Computed values

compound, space group, case, theory, remark, surface energy [J/m²]
WC-type MoC (112̄0) surface, -, thickness t = 8.8 Å, PBE, -, 3.30
wolframite-type NiWO₄ (001) surface, -, thickness t = 7.3 Å, PBE+U, doubtful: it includes the strain energy of another functional's geometry, 1.27
HfTiSi4, C2/m, "(001) surface, 6.4 Å film", r2SCAN, doubtful: it includes the strain energy of another functional's geometry, 1.60
ZrTiN2, P4/mmm, "(110) surface, 6.7 Å film", MACE-MPA-0 (machine-learned potential), -, 1.35